When Ni1 Sb1 Sn1 in R-3m is calculated with AM05, the density of electronic states g(E) within roughly 0.2 eV on either side of the Fermi level is 0.514 states/eV per atom.